First-principles data

AgAuTe(0 0 1) surface [No. 12], 16.7 Å thin film / PBEsol / E_surf: 0.38 J/m²